Simulation summary

Task: estimate the r2SCAN result for SrCaF$_{4}$ (201) (P4/mmm, #123).
Answer: surface energy 0.6 J/m²

Task: estimate the r2SCAN result for Be$_{7}$C$_{2}$N$_{2}$ (101) (P$\bar{4}$m2, #115).
Answer: surface energy 1.3 J/m²

Task: estimate the r2SCAN result for the (001) surface of W24Mo3TcGeAs (P4mm).
Answer: surface energy 0.6 J/m²

Q: What does r2SCAN+rVV10 give for Al$_{4}$As$_{2}$S$_{3}$ (010) (Cmc2$_{1}$, #36)?
A: The surface energy is 0.7 J/m².

Q: What does r2SCAN give for the (0001) surface of Na3Be2ZnP3 (P-62m) (remark: may be polar)?
A: The surface energy is 1.0 J/m².

Task: estimate the r2SCAN+rVV10 result for 3R-molybdenum disulfide (0001).
Answer: surface energy 0.2 J/m²

Task: estimate the r2SCAN result for Sc$_{3}$GaO$_{6}$ (332) (Ia$\bar{3}$, #206).
Answer: surface energy 1.2 J/m²

Q: What does r2SCAN give for GeSi (10$\bar{1}$7) (R$\bar{3}$m, #166) (remark: may be polar)?
A: The surface energy is 1.4 J/m².

Q: What does r2SCAN give for kesterite silver zinc tin sulfide (101)?
A: The surface energy is 0.4 J/m².

Task: estimate the r2SCAN result for Ni$_{2}$Ga$_{3}$ (01$\bar{1}$1) (P$\bar{3}$m1, #164) (without spin polarization).
Answer: surface energy 1.4 J/m²

Task: estimate the r2SCAN result for Cs$_{2}$Ba$_{4}$CuZn$_{4}$Ge$_{4}$Si$_{25}$ (101) (P1, #1).
Answer: surface energy 0.8 J/m²

Task: estimate the r2SCAN result for the (10-11) surface of InGaTeO6 (P321) (remark: may be polar).
Answer: surface energy 1.6 J/m²

Q: What does r2SCAN give for Sc$_{4}$Ru$_{2}$ZnGa (201) (P4/mmm, #123)?
A: The surface energy is 1.7 J/m².

Task: estimate the r2SCAN result for Cd$_{2}$HfO$_{4}$ (100) (P4$_{1}$22, #91).
Answer: surface energy 1.1 J/m²

Q: What does r2SCAN+rVV10 give for the (331) surface of Ba2Ga6Sn9Sb2 (F-43m) (remark: may be polar)?
A: The surface energy is 0.8 J/m².

Task: estimate the r2SCAN+rVV10 result for PdAlTe$_{2}$ (112) (I$\bar{4}$2d, #122).
Answer: surface energy 0.1 J/m²

Task: estimate the r2SCAN result for Tc$_{3}$Co (10$\bar{1}$1) (R$\bar{3}$m, #166).
Answer: surface energy 2.9 J/m²

Task: estimate the r2SCAN result for YVRu$_{2}$ (311) (Fm$\bar{3}$m, #225).
Answer: surface energy 1.7 J/m²

Task: estimate the r2SCAN result for Mg$_{8}$Cd$_{3}$InTe$_{12}$ (100) (P1, #1).
Answer: surface energy 0.3 J/m²

Q: What does r2SCAN give for the (11-20) surface of D019 Fe3Sn (P63/mmc)?
A: The surface energy is 1.4 J/m².

Task: estimate the r2SCAN result for the (110) surface of PtAlSi (F-43m).
Answer: surface energy 1.5 J/m²

Task: estimate the r2SCAN result for the (11-24) surface of ThCoAlH2 (P63/mmc).
Answer: surface energy 1.4 J/m²

Q: What does r2SCAN+U give for monoclinic tungsten dioxide (21$\bar{4}$)?
A: The surface energy is 1.6 J/m².

Q: What does r2SCAN give for lutetium oxyhydride (211) (F$\bar{4}$3m, #216)?
A: The surface energy is 1.4 J/m².

Q: What does r2SCAN give for lithium iron(III) oxide (010) (Cmc2$_{1}$, #36)?
A: The surface energy is 1.4 J/m².

Task: estimate the r2SCAN result for Zr$_{5}$Ge$_{4}$ (101) (P4$_{1}$2$_{1}$2, #92).
Answer: surface energy 1.7 J/m²

Q: What does r2SCAN give for Nb$_{2}$Ga$_{2}$GeSi (111) (Amm2, #38)?
A: The surface energy is 1.6 J/m².

Q: What does r2SCAN give for the (110) surface of Ca3HfSnO7 (Cc)?
A: The surface energy is 1.3 J/m².

Q: What does r2SCAN give for the (010) surface of WSi (Pnma)?
A: The surface energy is 2.6 J/m².

Q: What does r2SCAN+rVV10 give for Zr$_{14}$NbAg$_{2}$Hg$_{2}$Sn (211) (P4$_{2}$/m, #84)?
A: The surface energy is 2.0 J/m².

Q: What does r2SCAN give for K$_{3}$Cu$_{3}$As$_{2}$S$_{6}$ (11$\bar{2}$3) (R32, #155) (remark: perhaps lowered by a distortion)?
A: The surface energy is 0.1 J/m².

Q: What does r2SCAN give for Al$_{2}$Rh$_{4}$O$_{9}$ (0001) (P$\bar{3}$c1, #165)?
A: The surface energy is 1.6 J/m².